Calculated properties

Crystal & Space group & Method & Result \\
\hline
strontium silver tin selenide SrAg2SnSe4 & No. 23 & r²SCAN+rVV10 & occupied Se 4p band centre relative to the VBM -3.72 eV \\
RbAgHfSeS2 & P21/m & r²SCAN+rVV10 & occupied Se 4p band centre relative to the VBM -2.33 eV; 3p-projected electron count per S site in the occupied bands 4.8; occupied S 3p band centre relative to the VBM -2.75 eV \\
sodium europium mercury antimonide NaEuHgSb & No. 216 & r²SCAN+rVV10 & occupied Sb 5s band centre relative to the VBM -9.21 eV; 5p-projected electron count per Sb site in the occupied bands 4.0; occupied Sb 5p band centre relative to the VBM -2.12 eV \\
calcium lead telluride CaPb4Te5 & No. 139 & r²SCAN+rVV10 & occupied Te 5p band centre relative to the VBM -1.92 eV \\
cesium lanthanum telluride CsLaTe2 & No. 166 & r²SCAN+rVV10 & occupied Te 5s band centre relative to the VBM -9.67 eV; 5p-projected electron count per Te site in the occupied bands 4.8; occupied Te 5p band centre relative to the VBM -1.14 eV \\
NaInCr4S8 & F-43m & DFT (r2SCAN) & occupied S 3p band centre relative to the VBM -2.60 eV \\
Fe2SbCl8 & C2/m & r²SCAN+U+rVV10 & occupied Cl 3p band centre relative to the VBM -2.87 eV \\
sodium tin telluride Na4SnTe4 & No. 19 & r²SCAN+rVV10 & occupied Te 5p band centre relative to the VBM -1.48 eV \\
RbPu2SbS8 & No. 8 & r²SCAN+rVV10 & occupied Sb 5s band centre relative to the VBM -8.08 eV; 5p-projected electron count per Sb site in the occupied bands 2.4; 3p-projected electron count per S site in the occupied bands 4.4; occupied S 3p band centre relative to the VBM -2.58 eV \\
cesium mercury niobium chloride CsHgNbCl6 & No. 149 & r²SCAN+rVV10 & occupied Cl 3p band centre relative to the VBM -2.96 eV \\
Cs2SnIBrCl2 & No. 107 & r²SCAN+rVV10 & occupied I 5p band centre relative to the VBM -2.17 eV; 4p-projected electron count per Br site in the occupied bands 5.6; occupied Br 4p band centre relative to the VBM -2.73 eV; 3p-projected electron count per Cl site in the occupied bands 5.6; occupied Cl 3p band centre relative to the VBM -3.92 eV \\
BaAl4Te7 & Pmn21 & r²SCAN+rVV10 & occupied Te 5p band centre relative to the VBM -2.03 eV \\
Ag2In2Te3S & No. 5 & r²SCAN+rVV10 & occupied Te 5s band centre relative to the VBM -11.14 eV; 5p-projected electron count per Te site in the occupied bands 4.5; occupied Te 5p band centre relative to the VBM -2.52 eV; 3p-projected electron count per S site in the occupied bands 4.8; occupied S 3p band centre relative to the VBM -3.44 eV \\
potassium thallium lead chloride KTl2PbCl5 & No. 36 & r²SCAN+rVV10 & occupied Pb 6s band centre relative to the VBM -6.14 eV; 6p-projected electron count per Pb site in the occupied bands 1.3; 3p-projected electron count per Cl site in the occupied bands 5.5; occupied Cl 3p band centre relative to the VBM -1.85 eV \\
Al2CTe & No. 122 & DFT (r2SCAN) & occupied Te 5p band centre relative to the VBM -2.62 eV \\
In5AtBr4 & No. 12 & r²SCAN+rVV10 & occupied Br 4p band centre relative to the VBM -3.37 eV \\